| Compound | Space group | System | Theory | Remark | Result |
|---|---|---|---|---|---|
| NiSi | Pmmn | Al_Si, 25% Al | DFT (PBEsol) | - | near-Fermi-level density of states (DOS, window half-width ≈ 0.4 eV) 0.219 states/eV per atom |
| Ca2IrInN | P4/mmm | - | MS-B86bl | - | near-Fermi-level density of states (DOS, window half-width ≈ 0.4 eV) 0.436 states/eV per atom |
| CrCoPt2 | P4/mmm | neutral Pt_Cr, 32-atom cell | DFT (r2SCAN) | - | near-Fermi-level density of states (DOS, window half-width ≈ 0.4 eV) 0.888 states/eV per atom; spin polarisation of the electronic states near the Fermi level 10.12 %; M_tot per cell 38.41 μB; maximum spin magnetic moment on a single atom 3.185 μB |
| Ti2Ir2Au | P4/mbm | Pt_Ir, 1 in 12 | BEEF-vdW | - | near-Fermi-level density of states (DOS, window half-width ≈ 0.4 eV) 0.642 states/eV per atom |
| CaPd2Sn | P63/mmc | neutral Pd vacancy, 32-atom cell | DFT (PBEsol) | - | near-Fermi-level density of states (DOS, window half-width ≈ 0.4 eV) 0.512 states/eV per atom |
| Ti4CoRu5Ir2Al4 | Imm2 | middle pair | hybrid DFT (HSE06) | - | near-Fermi-level density of states (DOS, window half-width ≈ 0.4 eV) 0.146 states/eV per atom |
| Ti2AlC MAX phase | - | - | rVV10 | - | near-Fermi-level density of states (DOS, window half-width ≈ 0.4 eV) 0.420 states/eV per atom |
| A15 Nb3Ge | Pm-3n | Gd_Nb, 1 in 24 | DFT (r2SCAN) | - | near-Fermi-level density of states (DOS, window half-width ≈ 0.4 eV) 0.981 states/eV per atom; spin polarisation of the electronic states near the Fermi level -0.07 %; M_tot per cell 9.32 μB; maximum spin magnetic moment on a single atom 7.235 μB |
| ThCr2Si2-type SrCo2Si2 | I4/mmm | neutral Co vacancy, 25-atom cell | DFT (r2SCAN) | - | near-Fermi-level density of states (DOS, window half-width ≈ 0.4 eV) 0.447 states/eV per atom |
| Sc5Rh4Sn | P4/mmm | - | r²SCAN+rVV10 | - | near-Fermi-level density of states (DOS, window half-width ≈ 0.4 eV) 0.396 states/eV per atom |
| MgLa2Zn | P4/mmm | - | DFT (r2SCAN) | - | near-Fermi-level density of states (DOS, window half-width ≈ 0.4 eV) 0.901 states/eV per atom |
| Y3Pd2 | P4/mbm | neutral Pd-on-Y antisite (4-fold site), 30-atom cell | HSE12s | - | near-Fermi-level density of states (DOS, window half-width ≈ 0.4 eV) 0.772 states/eV per atom |
| SrPdRhGe2 | P4/nmm | neutral V_Sr, 30-atom cell | DFT (PBEsol) | - | near-Fermi-level density of states (DOS, window half-width ≈ 0.4 eV) 0.458 states/eV per atom |
| La6As2SbBi3 | P-1 | - | DFT-LDA | - | near-Fermi-level density of states (DOS, window half-width ≈ 0.4 eV) 0.204 states/eV per atom |
| Sn3Ge3Si8 | R3m | neutral Ge vacancy (site 1 of 3), 42-atom cell | DFT (PBEsol) | - | near-Fermi-level density of states (DOS, window half-width ≈ 0.4 eV) 0.171 states/eV per atom |
| HfW2MoSi8 | Fmmm | Al substituting for Si (next to 1 Mo, 5 Si and 4 W), 1 in 16 | hybrid DFT (HSE06) | - | near-Fermi-level density of states (DOS, window half-width ≈ 0.4 eV) 0.248 states/eV per atom |
| Au12ZnCu3 | Im-3m | - | DFT (r2SCAN) | - | near-Fermi-level density of states (DOS, window half-width ≈ 0.4 eV) 0.273 states/eV per atom; ΔH_mix relative to Au3Cu (Pm-3m) and Au3Zn (Pm-3m) -4.176 meV/atom |
| gamma-Nb4N3 | I4/mmm | Ta substituting for Nb (5-fold site), 1 in 20 | r²SCAN+SOC | - | near-Fermi-level density of states (DOS, window half-width ≈ 0.4 eV) 0.374 states/eV per atom |
| Rh3Pt5 | C2 | neutral V_Rh (next to 8 Pt and 4 Rh), 32-atom cell | hybrid DFT (HSE06) | - | near-Fermi-level density of states (DOS, window half-width ≈ 0.4 eV) 1.046 states/eV per atom |
| HfTi4C5 | I4/mmm | neutral V_Ti (site 2 of 2), 50-atom cell | LAK | doubtful: the cell's symmetry or starting geometry may have kept it from a lower structure | near-Fermi-level density of states (DOS, window half-width ≈ 0.4 eV) 0.201 states/eV per atom |
| Pd2In | C2/m | neutral V_Pd (next to 5 In and 7 Pd), 36-atom cell | r²SCAN+D3(BJ) | - | near-Fermi-level density of states (DOS, window half-width ≈ 0.4 eV) 0.318 states/eV per atom |
| Pd4Ag3 | Immm | - | DFT (r2SCAN) | - | near-Fermi-level density of states (DOS, window half-width ≈ 0.4 eV) 0.780 states/eV per atom; G_VRH 47.48 GPa; E_VRH 128.5 GPa; Poisson's ratio νH in the Hill approximation 0.353; polycrystalline longitudinal sound velocity 4.315 km/s; transverse acoustic velocity vT in polycrystalline form 2.057 km/s |
| Sr5As3 | P6_3/mcm | La_Sr (14-fold site), 1 in 30 | SOGGA | - | near-Fermi-level density of states (DOS, window half-width ≈ 0.4 eV) 0.319 states/eV per atom |
| FeNi5 | Amm2 | - | DFT (PBEsol) | - | near-Fermi-level density of states (DOS, window half-width ≈ 0.4 eV) 1.162 states/eV per atom; spin polarisation of the electronic states near the Fermi level -58.79 %; maximum spin magnetic moment on a single atom 2.662 μB |
| ZrRh8Sb2 | Immm | neutral V_Sb, 33-atom cell | DFT (PBEsol) | - | near-Fermi-level density of states (DOS, window half-width ≈ 0.4 eV) 0.939 states/eV per atom |
| V6IrGa | Pm-3 | - | DFT-LDA | - | near-Fermi-level density of states (DOS, window half-width ≈ 0.4 eV) 1.023 states/eV per atom |
| Ti3Au4 | I4/mmm | - | N12 | - | near-Fermi-level density of states (DOS, window half-width ≈ 0.4 eV) 0.744 states/eV per atom; spin polarisation of the electronic states near the Fermi level 3.84 %; maximum spin magnetic moment on a single atom 0.189 μB |
| cubic K2IrBr6 | - | neutral V_Br, 36-atom cell | hybrid DFT (HSE06) | - | near-Fermi-level density of states (DOS, window half-width ≈ 0.4 eV) 0.687 states/eV per atom |
| Mg6Ir | Cmcm | In_Mg (next to 1 Ir and 8 Mg), 1 in 36 | SG4 | - | near-Fermi-level density of states (DOS, window half-width ≈ 0.4 eV) 0.448 states/eV per atom |
| CoNi2Sn4 | R-3m | Mn_Ni, 1 in 8 | SOGGA | - | near-Fermi-level density of states (DOS, window half-width ≈ 0.4 eV) 0.606 states/eV per atom; spin polarisation of the electronic states near the Fermi level -3.22 %; maximum spin magnetic moment on a single atom 2.546 μB |
| PdHF6 | C2/m | neutral Pd interstitial, 32-atom cell | rVV10 | - | near-Fermi-level density of states (DOS, window half-width ≈ 0.4 eV) 0.470 states/eV per atom |
| NbPdCu4 | F-43m | neutral V_Cu, 24-atom cell | r²SCAN+SOC | - | near-Fermi-level density of states (DOS, window half-width ≈ 0.4 eV) 0.492 states/eV per atom |